LAK on r2SCAN geometries run on amorphous phase of In-Ga-Zn-O with 3:2:1 cation stoichiometry, In atom (neighbours O at 2.05, 2.07, 2.11, 2.18, 2.58 and 2.58 Å; nearest metal In at 3.32 Å; 3.31 Å from the defect) at interstitial H (charge 0; as H on metal; nearest metals Zn at 1.7 Å, Zn at 2.3 Å, Ga at 2.9 Å, Ga at 3.2 Å and Ga at 3.3 Å) (remark: a learned potential made the glass; the structure isn't a minimum in HSE06; this form is never the stable one in HSE06) finished: N_s↑ − N_s↓ in the atom's PAW sphere = -0.001 electrons, p-electron spin moment of the atom within its PAW sphere = -0.001 electrons, d-orbital spin population in the atom's PAW sphere = 0.000 electrons
HSE06 hybrid DFT run on monoclinic HfO2 [P21/c], Ru on Hf's site, charge 0, spin 1, about C1 symmetry finished: total hafnium spin population = 0.02 electrons, total oxygen spin population = 0.39 electrons, total ruthenium spin population = 1.59 electrons
r2SCAN+rVV10 run on bare TiN(100) surface, bis(ethylbenzene)molybdenum adsorbed on a full inhibitor layer of bis(dimethylamino)dimethylsilane (bound by SiMe2(NMe2)2 → SiC4H12N* + C2H6N*; 1.1 per nm²), less one molecule per cell,, 1.78 nm² cell (remark: not checked against measurements; a structure isn't fully relaxed) finished: ΔE_ads for the molecularly adsorbed state (negative = stable) = -0.85 eV
rev-vdW-DF2 run on the reaction CH3NH2* → CH3NH* + H* on Al-terminated Al3Ta(110) (remark: not checked against measurements) finished: reaction energy for separately adsorbed reactants and products = -0.19 eV
DFT (PBEsol) run on Y-doped layered hexagonal AlN (41.7% of cation sites, layers held flat), stress-free, one quasi-random Al28Y20N48 cell (remark: not checked against measurements) finished: lattice parameter a = 3.594 Å, unit-cell parameter c = 4.578 Å
ωB97M-V//ωB97X-D3(BJ) run on gas-phase dissociative ionization e⁻ + MoCl2(NCMe) → MoCl(NCMe)⁺ + Cl + 2 e⁻, NCMe: acetonitrile (remark: not checked against measurements) finished: 0 K thermochemical threshold energy = 10.87 eV
PBEsol at r2SCAN's lattice run on 4H-SiC [P63mc], Ti on Si's site next to interstitial H, 4H polytype, charge -1, Cs symmetry finished: H–Ti bond length at the defect = 1.756 Å
r2SCAN-D4//ωB97X-D3(BJ) run on the gas-phase dissociation MgH(OiPr) → Mg(OiPr) + H (remark: not checked against measurements) finished: energy required to break the bond at T = 0 K = 2.81 eV